Task: estimate the PBEsol result for Al5CoPd3Pt (Pmm2).
Answer: density of electronic states g(E) within roughly 0.2 eV on either side of the Fermi level 0.386 states/eV per atom, spin polarization near the Fermi level -0.31 % and highest spin moment of any atom 0.470 μB

Q: What does MS-B86bl give for TaNbN2 (P-3m1) (-0.75% biaxial strain in the (11-20) plane)?
A: The density of electronic states g(E) within roughly 0.2 eV on either side of the Fermi level is 0.257 states/eV per atom, the Fermi velocity averaged over the Fermi surface is 4.528 10⁵ m/s, the E_strained − E_unstrained is 2.594 meV atom⁻¹ and the ⟨σ_∥⟩ (tension positive) is -4.647 GPa.